First-principles data

When a neutral niobium vacancy (site 2 of 2) in trigonal Mo2Nb2TiN5 (#156) (relative to the pure elements, supercell of 40 atoms) is calculated with r²SCAN (remark: doubtful: it includes the strain energy of another functional's geometry), the E_form is 1.94 eV.

When a neutral germanium vacancy (site 2 of 7) in rhombohedral ordered Ge0.875Si0.125 (#160) (32-atom cell, Ge-rich growth conditions) is calculated with optB88-vdW (remark: doubtful: it includes the strain energy of another functional's geometry), the E_form is 1.64 eV.

When a neutral nickel-on-cobalt antisite in orthorhombic NiCoGe2 (#31) (relative to the pure elements, supercell of 32 atoms) is calculated with r²SCAN (remark: doubtful: it includes the strain energy of another functional's geometry), the E_form is -0.42 eV.

We ran GGA-PBE on a neutral yttrium vacancy in cubic yttrium dialuminide (#227) (48-atom cell, Y-rich growth conditions) and found that its E_form is 2.41 eV.

When a neutral Na vacancy (10-fold site) in Na4HgP2 (R-3m) (28-atom cell, from the pure elements) is calculated with MACE-MPA-0 (machine-learned potential), the E_form is 1.20 eV.

We ran GGA-PBE on a neutral Ga vacancy in AlGa3AsP3 (R3m) (32-atom cell, from the pure elements) (remark: doubtful: it includes the strain energy of another functional's geometry) and found that its E_form is 3.84 eV.

When a neutral zirconium vacancy in cubic SnZrBa2O6 (#225) (relative to the pure elements, supercell of 40 atoms) is calculated with GGA-PBE, the E_form is 15.86 eV.

When a neutral Zr vacancy in ZrO2 (Pca21) (24-atom cell, O-rich) is calculated with r²SCAN (remark: doubtful: it includes the strain energy of another functional's geometry), the E_form is 5.75 eV.